Simulation summary

With r2SCAN, we obtain for CaAuZnGe2 [I-4m2] a colour CIELAB (L*) of 73, a colour CIELAB (a*) of 1, a colour CIELAB (b*) of -7 and a colour CIELAB (C*) of 7.
With r2SCAN, we obtain for PtZnAl4 [I41/amd] a colour CIELAB (L*) of 67, a colour CIELAB (a*) of 10, a colour CIELAB (b*) of -13 and a colour CIELAB (C*) of 17.
Calculations on Nb4AlGeC2 [P-6m2] with r2SCAN yield a colour CIELAB (L*) of 73, a colour CIELAB (a*) of 4, a colour CIELAB (b*) of -3 and a colour CIELAB (C*) of 5.
With r2SCAN, we obtain for BaPtZn3 [Imma] a colour CIELAB (L*) of 72, a colour CIELAB (a*) of 3, a colour CIELAB (b*) of 2 and a colour CIELAB (C*) of 3.
Calculations on V3Mn [Pm-3n] with r2SCAN yield a colour CIELAB (L*) of 83, a colour CIELAB (a*) of 0.00, a colour CIELAB (b*) of 8 and a colour CIELAB (C*) of 8.
Calculations on La3PtNTe [P21/m] with r2SCAN+rVV10 yield a colour CIELAB (L*) of 57, a colour CIELAB (a*) of -2, a colour CIELAB (b*) of -6 and a colour CIELAB (C*) of 6.
With r2SCAN, we obtain for Ti4GaSn [C2/m] a colour CIELAB (L*) of 78, a colour CIELAB (a*) of 0.00, a colour CIELAB (b*) of 1 and a colour CIELAB (C*) of 1.
Calculations on Sc4IrAl3 [Pmmm] with r2SCAN yield a colour CIELAB (L*) of 80, a colour CIELAB (a*) of -1, a colour CIELAB (b*) of 2 and a colour CIELAB (C*) of 2.
With r2SCAN, we obtain for UAuSi [P-6m2] a colour CIELAB (L*) of 74, a colour CIELAB (a*) of 2, a colour CIELAB (b*) of 4 and a colour CIELAB (C*) of 4.
Calculations on Sc5Sb4Se [Immm] with r2SCAN yield a colour CIELAB (L*) of 71, a colour CIELAB (a*) of -1, a colour CIELAB (b*) of 0.00 and a colour CIELAB (C*) of 1.
With r2SCAN, we obtain for Fe2IrPd [P4/mmm] a colour CIELAB (L*) of 85, a colour CIELAB (a*) of -3, a colour CIELAB (b*) of -1 and a colour CIELAB (C*) of 3.
Calculations on MnPd2Cu [Fm-3m] with r2SCAN yield a colour CIELAB (L*) of 80, a colour CIELAB (a*) of 2, a colour CIELAB (b*) of 8 and a colour CIELAB (C*) of 8.
Calculations on TbIr2Ge2 [P4/nmm] with r2SCAN yield a colour CIELAB (L*) of 76, a colour CIELAB (a*) of 0.00, a colour CIELAB (b*) of 6 and a colour CIELAB (C*) of 6.
Calculations on NiRh2Pd2 [P-3m1] with r2SCAN yield a colour CIELAB (L*) of 88, a colour CIELAB (a*) of -2, a colour CIELAB (b*) of 3 and a colour CIELAB (C*) of 4.
Calculations on CaRhAs [I41md] with r2SCAN yield a colour CIELAB (L*) of 77, a colour CIELAB (a*) of 0.00, a colour CIELAB (b*) of 3 and a colour CIELAB (C*) of 3.
With r2SCAN, we obtain for La4Pb3 [I-43d] a colour CIELAB (L*) of 73, a colour CIELAB (a*) of 2, a colour CIELAB (b*) of 2 and a colour CIELAB (C*) of 3.
With r2SCAN, we obtain for La2Pt3GaSn4 [P-4m2] a colour CIELAB (L*) of 77, a colour CIELAB (a*) of 1, a colour CIELAB (b*) of 2 and a colour CIELAB (C*) of 2.
With r2SCAN, we obtain for G-phase Hf6Ni16Si7 a colour CIELAB (L*) of 79, a colour CIELAB (a*) of -2, a colour CIELAB (b*) of 4 and a colour CIELAB (C*) of 5.
With r2SCAN, we obtain for ZrPdPt2 [P4/mmm] a colour CIELAB (L*) of 83, a colour CIELAB (a*) of 1, a colour CIELAB (b*) of -1 and a colour CIELAB (C*) of 1.
With r2SCAN, we obtain for Pd2RhGe [Fmmm] a colour CIELAB (L*) of 82, a colour CIELAB (a*) of -1, a colour CIELAB (b*) of 2 and a colour CIELAB (C*) of 2.
Calculations on Y2Ru2Si [C2/c] with r2SCAN yield a colour CIELAB (L*) of 78, a colour CIELAB (a*) of -1, a colour CIELAB (b*) of 0.00 and a colour CIELAB (C*) of 1.
With r2SCAN, we obtain for SrAg [Pnma] a colour CIELAB (L*) of 82, a colour CIELAB (a*) of 4, a colour CIELAB (b*) of 0.00 and a colour CIELAB (C*) of 4.
With r2SCAN, we obtain for Sc2AgS [Cmcm] a colour CIELAB (L*) of 73, a colour CIELAB (a*) of 10, a colour CIELAB (b*) of 11 and a colour CIELAB (C*) of 14.
Calculations on WMo2 [Cmcm] with r2SCAN yield a colour CIELAB (L*) of 80, a colour CIELAB (a*) of 2, a colour CIELAB (b*) of -1 and a colour CIELAB (C*) of 2.
Calculations on MgNi6As3P [P-6m2] with r2SCAN yield a colour CIELAB (L*) of 73, a colour CIELAB (a*) of 3, a colour CIELAB (b*) of 4 and a colour CIELAB (C*) of 5.
Calculations on Hf3Pd2ZnAl3 [P-62m] with r2SCAN yield a colour CIELAB (L*) of 80, a colour CIELAB (a*) of 5, a colour CIELAB (b*) of -1 and a colour CIELAB (C*) of 6.
Calculations on Sc6PS4 [Cmcm] with r2SCAN yield a colour CIELAB (L*) of 75, a colour CIELAB (a*) of 2, a colour CIELAB (b*) of 20 and a colour CIELAB (C*) of 20.
With r2SCAN, we obtain for Y3NiIr2Al3 [P-62m] a colour CIELAB (L*) of 79, a colour CIELAB (a*) of 4, a colour CIELAB (b*) of 0.00 and a colour CIELAB (C*) of 4.
With r2SCAN, we obtain for Sr2Mg3Zn4 [Cmce] a colour CIELAB (L*) of 88, a colour CIELAB (a*) of 0.00, a colour CIELAB (b*) of 6 and a colour CIELAB (C*) of 6.
With r2SCAN, we obtain for Sr2ScSnO6 [Fm-3m] a colour CIELAB (L*) of 26, a colour CIELAB (a*) of -3, a colour CIELAB (b*) of -10 and a colour CIELAB (C*) of 11.
Calculations on La3ZrP5 [P6_3/mcm] with r2SCAN yield a colour CIELAB (L*) of 71, a colour CIELAB (a*) of 1, a colour CIELAB (b*) of 0.00 and a colour CIELAB (C*) of 1.
Calculations on Ti2NbSi [P4/mmm] with r2SCAN yield a colour CIELAB (L*) of 81, a colour CIELAB (a*) of 0.00, a colour CIELAB (b*) of 3 and a colour CIELAB (C*) of 3.